Calculated properties

monoclinic V2W2S7Se [Cm] | rVV10 (remark: doubtful: it relaxed to a cell whose proportions differ from the given one's by over 8%) | density of states within about 0.4 eV of the Fermi level 0.284 states/eV per atom | spin polarisation near the Fermi level -36.63 % | largest spin moment on one atom 0.766 μB
Ti12PtIn3 [P4/mmm] | DFT-PBEsol | density of states within about 0.4 eV of the Fermi level 1.360 states/eV per atom
orthorhombic SnAlCuAg2 [Fmm2] | rVV10 | density of states within about 0.4 eV of the Fermi level 0.387 states/eV per atom
monoclinic Pt4ThLaSi4 [C2/m], aluminum incorporated on the silicon sublattice (Al_Si) (site 2 of 2), substituted fraction x = 1/12 | DFT-r2SCAN (remark: doubtful: the cells may differ in a second way, such as a distortion that only some of them made, so their differences needn't come from the stated change) | density of states within about 0.4 eV of the Fermi level 0.430 states/eV per atom
ScTiNi4Ga2 [P-6m2] | LAK | density of states within about 0.4 eV of the Fermi level 0.639 states/eV per atom
orthorhombic NbHfN2 [Pbcm], neutral missing nitrogen atom (v_N) (next to 4 Hf and 2 Nb), supercell size: 32 atoms | DFT-PBEsol | density of states within about 0.4 eV of the Fermi level 0.328 states/eV per atom
trigonal SnPbMgS3 [P3m1], silver incorporated on the tin sublattice (Ag_Sn) (site 1 of 2), substituted fraction x = 1/8 | DFT-PBEsol | density of states within about 0.4 eV of the Fermi level 0.168 states/eV per atom
orthorhombic Co5La2B4 [Fmmm], ruthenium incorporated on the cobalt sublattice (Ru_Co) (site 1 of 3), substituted fraction x = 1/15 | MS-PBEl | density of states within about 0.4 eV of the Fermi level 0.358 states/eV per atom